At the GGA-PBEsol level, trigonal VZr2CN2 in P3m1 shows a ρλ figure of merit for basal-plane transport of 11.46 10⁻¹⁶ Ω m², a ρ0λ along c of 15.81 10⁻¹⁶ Ω m², a Hill-averaged Poisson ratio of 0.240, a polycrystalline P-wave velocity of 8.393 km/s, a S-wave velocity of the polycrystalline material of 4.909 km/s and an elastic-constant Debye temperature TD of 731.1 K.
At the r²SCAN level, hexagonal ScP2 in P6/mmm shows a ρλ figure of merit for basal-plane transport of 6.295 10⁻¹⁶ Ω m² and a ρ0λ along c of 16.54 10⁻¹⁶ Ω m².
At the GGA-PBE level, body-centered cubic molybdenum (+3% strain applied along the [111] axis) shows a ρλ figure of merit for basal-plane transport of 5.982 10⁻¹⁶ Ω m² and a ρ0λ along c of 5.851 10⁻¹⁶ Ω m².
According to r²SCAN, hexagonal Ag2CuIn in P-6m2 has a ρλ figure of merit for basal-plane transport of 11.07 10⁻¹⁶ Ω m² and a ρ0λ along c of 9.811 10⁻¹⁶ Ω m².
According to r²SCAN, tetragonal yttrium dicarbide in I4/mmm has a ρλ figure of merit for basal-plane transport of 12.57 10⁻¹⁶ Ω m² and a ρ0λ along c of 8.155 10⁻¹⁶ Ω m².
At the r²SCAN level, cubic platinum in Fm-3m (under biaxial strain of +2.4% in the (001) plane, other dimensions fixed) shows a ρλ figure of merit for basal-plane transport of 3.812 10⁻¹⁶ Ω m², a ρ0λ along c of 3.742 10⁻¹⁶ Ω m², a total energy per atom referenced to zero strain of 29.14 meV/atom and a ⟨σ∥⟩ (tension positive) of 11.80 GPa.
According to r²SCAN, tetragonal NiAgIr2 in P4/mmm has a ρλ figure of merit for basal-plane transport of 5.116 10⁻¹⁶ Ω m², a ρ0λ along c of 6.119 10⁻¹⁶ Ω m², a Hill-averaged Poisson ratio of 0.341, a polycrystalline P-wave velocity of 4.723 km/s, a S-wave velocity of the polycrystalline material of 2.321 km/s and an elastic-constant Debye temperature TD of 321.9 K.
According to GGA-PBEsol, trigonal InAuPtSn in P3m1 has a ρλ figure of merit for basal-plane transport of 8.208 10⁻¹⁶ Ω m² and a ρ0λ along c of 18.55 10⁻¹⁶ Ω m².
According to GGA-PBEsol, alpha-molybdenum diboride (at a pressure of 4 GPa) has a ρλ figure of merit for basal-plane transport of 5.500 10⁻¹⁶ Ω m² and a ρ0λ along c of 4.476 10⁻¹⁶ Ω m².
At the GGA-PBEsol level, hcp hafnium metal ((0001) biaxial strain, ε = +1%) shows a ρλ figure of merit for basal-plane transport of 14.27 10⁻¹⁶ Ω m², a ρ0λ along c of 11.66 10⁻¹⁶ Ω m², a total energy per atom referenced to zero strain of 2.822 meV/atom and a ⟨σ∥⟩ (tension positive) of 2.086 GPa.
According to r²SCAN, hexagonal ZrC2 in P6/mmm (using the ZrB2 cell parameters) has a ρλ figure of merit for basal-plane transport of 6.712 10⁻¹⁶ Ω m² and a ρ0λ along c of 8.779 10⁻¹⁶ Ω m².
At the GGA-PBEsol level, cubic lanthanum dihydride (under biaxial strain of -1.5% in the (001) plane, other dimensions fixed) shows a ρλ figure of merit for basal-plane transport of 16.18 10⁻¹⁶ Ω m², a ρ0λ along c of 16.75 10⁻¹⁶ Ω m², a total energy per atom referenced to zero strain of 3.075 meV/atom and a ⟨σ∥⟩ (tension positive) of -2.310 GPa.
At the GGA-PBE level, trigonal RuRh in P-3m1 shows a ρλ figure of merit for basal-plane transport of 4.396 10⁻¹⁶ Ω m² and a ρ0λ along c of 6.337 10⁻¹⁶ Ω m².
According to BLYP, rock-salt zirconium(IV) carbide ((001) biaxial strain, ε = +2.25%) has a ρλ figure of merit for basal-plane transport of 32.40 10⁻¹⁶ Ω m², a ρ0λ along c of 34.83 10⁻¹⁶ Ω m², a total energy per atom referenced to zero strain of 17.96 meV/atom and a ⟨σ∥⟩ (tension positive) of 9.083 GPa.
At the r²SCAN level, body-centered tetragonal indium metal shows a ρλ figure of merit for basal-plane transport of 6.623 10⁻¹⁶ Ω m² and a ρ0λ along c of 7.680 10⁻¹⁶ Ω m².
According to r²SCAN, L11 PtCu in R-3m has a ρλ figure of merit for basal-plane transport of 6.560 10⁻¹⁶ Ω m² and a ρ0λ along c of 15.27 10⁻¹⁶ Ω m².